Simulation summary

| Formula | Symmetry | Case | Functional | Remark | Defect formation energy E^f for a mid-gap Fermi level [eV] |
|---|---|---|---|---|---|
| Ca6SnO8 | Fm-3m | Ca_Sn defect, in the growth regime where the defect forms most readily | r²SCAN with HSE06 band edges | further charges may be stable | 1.86 |
| Ca3Cu2Zn2As4 | P-3m1 | Vac_As defect, 2d (1/3, 2/3, z) with z = 0.39, growth limit where the defect's ΔHf is lowest | r²SCAN with HSE06 band edges | further charges may be stable | 2.34 |